{"formula": "monoclinic HfO2", "case": "Hf monovacancy, charge +1, spin 1/2, about C1 symmetry, nucleus: Hf with 7 O at 2.01 to 2.36 Å, 2.1 Å from the atom with the most spin", "xc": "DD-PBE0 on HSE06 geometries", "remark": "a lower, rearranged state exists; the state is in doubt; the isotropic part lacks core polarization", "¹⁷⁷Hf Fermi contact hyperfine interaction [MHz]": -32.7, "axial part (A∥ − A_iso)/2 of the ¹⁷⁷Hf hyperfine tensor [MHz]": 1.06}